- slab model of the monoclinic HfO2 (001) surface (P21/c, free-standing, 6 cation layers), 2×1 cell with bare faces: 2 Dy substituted for Hf, 1 V_O, 53 Å² cell, dopant layer = 2nd cation layer from the surface: PBEsol on r2SCAN+rVV10 geometries (remark: not checked against measurements; includes a lasting rearrangement of the host) solution energy per Dy, taking up bixbyite Dy2O3 and giving off monoclinic HfO2 0.400 eV per Dy, doping-induced change in the vacuum level difference (dopant-side surface minus opposite surface) 0.55 eV
- Mo(110), with half a layer of O in threefold hollows (2×1), surface Mo atom (bonded to 2 O and 10 Mo, and to O of the adsorbate; 1.0 Å below the adsorbate-free surface's top heavy atom) beside reacted Hf(OtBu)4 (split into C12H27HfO3 (on O) and C4H9O (on Mo)), coverage 0.55 per nm²: r2SCAN on r2SCAN+rVV10 geometries (remark: other products may be lower) net Bader charge of the molybdenum atom in the ground state 0.89 e, final-state Bader charge of Mo, including the core-hole charge 0.42 e
- the transition state of the gas-phase protolysis Ta(CH3)3(OH)Cl + H2O → Ta(CH3)3(OH)2 + HCl, singlet path: ωB97X-D3(BJ) length of the forming H–Cl bond 1.52 angstrom, Mayer bond order of the forming H-Cl bond 0.57
- the gas-phase ligand exchange BCl2CH3 + Al(CH3)3 → BCl(CH3)2 + Al(CH3)2Cl: ωB97X-D3(BJ) distance between the B and Cl atoms of the reacting bond in the first reactant 1.75 angstrom, MBO(B–Cl) for the reacting bond in the first reactant 1.30, Hirshfeld charge of B in the first reactant 0.18 e, Al–C bond length (reacting bond, second reactant) 1.96 angstrom, Al–C Mayer bond order in the second reactant (reacting bond) 1.05, Hirshfeld charge at the Al center of the second reactant 0.59 e
- HfSSe-on-HfSe2 bilayer, with the HfSSe layer ordered S-Hf-Se upward, going from AbC AbC to AbC BcA stacking by sliding, anion positions in capital letters, lowest plane first, strained to remove the lattice mismatch: LDA (remark: not checked against measurements; rough, as the gap is nearly or fully closed) change in the electrostatic potential jump, upper minus lower vacuum -78.1 mV, switchable vertical polarization in 2D (half the absolute difference in areal dipole density between the two states) 0.346 pC/m, interlayer slip barrier from AbC AbC stacking 40.01 meV per unit cell, areal sliding energy barrier out of AbC AbC stacking 3.476 meV/Å^2, sliding energy barrier from AbC BcA stacking 0.99 meV per unit cell, maximum restoring shear stress for interlayer sliding away from AbC AbC stacking 589 MPa
- tetragonal strontium titanate, Al_Ti-H_i associate, charge +1, spin 1/2, about C1 symmetry, nucleus: Ti with 6 O at 1.84 to 2.17 Å, 2.17 Å from the atom with the most spin: r2SCAN on HSE06 geometries (remark: some of the distortion may be the host's own; in a test radical the isotropic part was over 25% off the all-electron value) ⁴⁷Ti isotropic hyperfine coupling constant 1.50 MHz, dipolar hyperfine constant T for ⁴⁷Ti (A∥ = a_iso + 2T) -0.24 MHz
- hexagonal TaN (tantalum nitride) [P-62m], argon hopping between interstitial positions, Ar replacing and ejecting N, along [001], the fastest direction, Ar pressure 1 bar, assuming the solution stays dilute and no compound forms: r2SCAN+rVV10 + harmonic transition-state theory on rescaled r2SCAN geometries and vibrations (remark: not checked against measurements; the small cell strains the interstitial, raising its energy; the small cell strains the saddle, raising its energy; one saddle of the network is mostly a move of host atoms, with an assumed prefactor; a lower path may have been missed) log₁₀ of the permeability Φ (atoms m⁻¹ s⁻¹) at 100 °C -208.1, log₁₀ of the permeability Φ (atoms m⁻¹ s⁻¹) at 400 °C -108.4, log₁₀ of the permeability Φ (atoms m⁻¹ s⁻¹) at 800 °C -62.1
- GaN (0001) bearing three Cl atoms for each four Ga atoms of the top layer, recoil ejection of N from the surface, 12.44 eV primary knock-on atom N, 2.76 Å deeper than the outermost atom, 4 N–Ga bonds to the slab, directed along the normal toward vacuum, 1.05 nm² cell, 0 K, one simulation: r2SCAN molecular dynamics N rise (t = 4.2 fs) 0.54 angstrom, N rise (t = 8.77 fs) 1.07 angstrom, N rise (t = 13.06 fs) 1.52 angstrom, N rise (t = 19.04 fs) 2.05 angstrom, N rise (t = 26.53 fs) 2.57 angstrom, N rise (t = 36.09 fs) 3.06 angstrom
- Ru(10-10) with 1.1 Cl per nm² on its terrace, etch step *RuCl3 + *Cl → RuCl4(g) (the Ru is an adatom, and takes Cl from the terrace), 0.92 nm² cell: transition-state theory on r2SCAN+rVV10 (remark: not checked against measurements; r2SCAN+rVV10's magnetism here may be an artefact; the products lie above the transition state) base-10 logarithm of the rate constant over the barrier, in s⁻¹, at 25 °C 3.6, base-10 logarithm of the rate constant over the barrier, in s⁻¹, at 250 °C 7.5, base-10 logarithm of the rate constant over the barrier, in s⁻¹, at 600 °C 9.6
- monoclinic zirconia [P21/c], point defect Co_Zr, charge 0, spin 5/2, about C1 symmetry, nucleus: O with 3 Zr at 2.13 to 2.30 Å and 1 Co at 2.15 Å, 2.15 Å from the atom with the most spin: HSE isotropic hyperfine interaction with the oxygen-17 nucleus -8.41 MHz, electron–nuclear dipolar coupling constant T for ¹⁷O (A∥ = A_iso + 2T) -2.46 MHz, ¹⁷O nuclear quadrupole coupling e²Qq/h -1.51 MHz, asymmetry of the EFG tensor 0.79, net spin within the atom's Voronoi cell 0.075 electrons, atomic s spin population ρs (PAW sphere) 0.005 electrons
- cubic NiAl (nickel monoaluminide) [Pm-3m], F at a vacancy of Ni near Ni on Al's site: r²SCAN (remark: not checked against measurements) formation energy relative to that of off-center F on Al's site -0.63 eV
- Na2Si2O5 in non-crystalline form, reaction Na-O + NH3 → Na-NH2 + H-O of one molecule with one Na-O bond, one 2.33 Å bond taken as typical, Na (attacked, 5 O neighbours) and O (leaving, 1 Si and 3 Na neighbours at 94°, 101° and 113° to the bond), molecule at the site, pre-reaction: r2SCAN+rVV10 (remark: a learned potential made the glass; other bonds change too) attacked-Na Bader charge 0.87 e, q_Bader(leaving O) -1.61 e, Bader charge q of the N from the incoming molecule -1.34 e, atoms-in-molecules (AIM) net charge of the transferred hydrogen 0.43 e
- HfO2(001) (monoclinic, fluorinated, bridging F: 7.6 nm⁻²), F atom (bonded to B) of intact adsorbed BF3, surface coverage 0.95 nm⁻²: HSE06 ΔSCF on r2SCAN+rVV10 geometries (remark: its lab check passed, but had no case like this; one of several forms of this termination; the surface is metastable, as it has a lower form) F 1s binding energy (referenced to the vacuum level of the adsorbate-free surface, calibrated to one measured line) 691.98 eV
- Ti substituting for Ni at the coincidence interface of NiAl(110) with two sheets of graphene, one solute atom per 1.04 nm², matched at 9:20 surface cells, rotated by 30°, graphene strained by 0.8% and -1.2%: RPBE+D4 (remark: the same calculation in r2SCAN missed its lab check; an idealized interface, with no sites tried inside the graphene; its dispersion energy is unsure; its electronic state is unsure) W_sep(with solute) − W_sep(clean) per solute atom (Rice-Wang, solute on the graphene fracture surface) 4.48 eV
- tetragonal Ti2CN [I41/amd], indium diffusing by the vacancy mechanism, atomically ordered alloy, impurity substituting for titanium and paired with a vacant titanium site: r²SCAN (remark: not checked against measurements) Eb(solute–vacancy), with Eb > 0 for attraction 0.14 eV
- a-InGaZnO4 at a low density of 4.75 g/cm³, Ga atom (neighbours O at 1.82, 1.82, 1.88 and 1.89 Å; nearest metal Ga at 2.93 Å; 3.99 Å from the defect) at an O vacancy holding one H (charge 0; as H on metal; the missing O was bonded to 1 In, 1 Ga and 1 Zn; nearest metals In at 2.1 Å, Zn at 2.1 Å, Ga at 3.0 Å, Ga at 3.5 Å and Zn at 3.7 Å): r²SCAN (remark: a learned potential made the glass; this form is never the stable one in HSE06) s contribution to the local spin moment in the PAW sphere 0.001 electrons, α minus β p-electron population in the atom's PAW sphere 0.001 electrons, d-projected spin population within the atomic PAW sphere 0.001 electrons
- GaF3(01-12) at its sixfold site, reaction Ga* + 3 F* + 2 HCOOH(g) → Ga vacancy + GaF(HCOO)2(g) + 2 HF(g) at a top Ga atom (originally bonded to 6 F), 2.01 nm² cell: r2SCAN+rVV10 (remark: this method missed its lab check on which materials etch) overall energy of reaction per atom etched 4.05 eV
- Ge (germanium), Al_Ge-N_Ge associate, at the measured lattice, charge 0, C3v symmetry, local vibrational mode: the 2nd highest of 4, 2-fold degenerate: HSE ω_harm (64-site cell, 1 k-point) 418 1/cm
- Rh(hfac)(CO)2/O2 thermal ALD process for Rh on Rh(100), doses: 10 Pa for 2 s then 100 Pa for 10 s, with 5 s purges, hfac: hexafluoroacetylacetonate: a mean-field microkinetic model on r2SCAN+rVV10//rev-vdW-DF2 (worse than guessing on published processes) (remark: this model missed its lab check; depends on steps whose barriers are unknown; the model has no sink for the precursor's carbon, so any that stays limits growth; saturation is unsure, as dense layers rebuild the surface) ALD window lower temperature limit, 50–400 °C scan 350 °C
- the aqueous equilibrium [Zr(OH)4(H2O)2] + C4H7NO4 ⇌ [Zr(C4H5NO4)(OH)2(H2O)2] + 2 H2O, ligand, in any protonation state: L-aspartate: ωB97M-V/SMD//B3LYP-D4 with 12 explicit outer waters plus a DLPNO-CCSD(T) correction found without them (remark: not checked against measurements, and ωB97M-V/SMD's mean absolute error on binding constants is 2.5 log units) log10(Keq) at T = 25 °C 8.5
- t-Hf0.5Zr0.5O2:Ba (P42/nmc) with 3.12% Ba on the cation sublattice and 1.56% charge-compensating V_O on the O sublattice, in-plane cell vectors of the polar phase's (111) plane scaled by +2% biaxial strain, own orientation of lowest energy, one special quasi-random Zr16Hf15BaO63 cell: HSE06 on r2SCAN+rVV10 geometries (remark: not checked against measurements; the tetragonal cell is distorted, and is tetragonal only on average) ΔE_HOMO relative to the polar Pca2_1 film, aligned at the anions 0.04 eV, conduction-band offset relative to the polar Pca21 film (anion-aligned) 0.10 eV
- bare W(110) surface, band of the skeletal bend at C bonded to two C, N and two W (mixed with the skeletal bend at CH bonded to two C and two W; skeletal bend at CH bonded to two C and W; the highest in wavenumber of 3 such; one mode per cell) at the reacting site after the step aniline → NHPh* + H* (aniline dissociates at a bond to H), 1.1 nm² supercell: GGA-PBEsol (remark: such values missed their lab check in r2SCAN+rVV10; the product may have lower forms) harmonic wavenumber 510 1/cm
- amorphous SiO2 with a surface F coverage of 4.1 nm⁻², etch step (*O)3SiF + COF2(g) → (*O)2SiF2 + *OCOF (COF2 breaking the Si-O back bond), at the Si atom initially bonded to one F (1.56 Å) and three O (1.61, 1.62, 1.64 Å), 1.64 Å bond cleaved, 1.45 nm² surface cell: r2SCAN+rVV10 (remark: not checked against measurements; one patch of a glass that a learned potential made; one site of one small amorphous model; the surface is metastable, as it has a lower form) E_ads of the reactant (negative if bound) -0.41 eV, ΔE (separated reactants → product) -1.67 eV
- rutile SnO2 [P42/mnm], W on Sn's site, charge +1, spin 1/2, about D2h symmetry, nucleus: O with 1 W at 1.99 Å and 2 Sn at 2.10 to 2.11 Å, 1.99 Å from the atom with the most spin, mean of 4 alike: r2SCAN on HSE06 geometries (remark: sensitive to the k-mesh) ¹⁷O nuclear quadrupole coupling e²Qq/h 3.75 MHz, net spin within the atom's Voronoi cell 0.033 electrons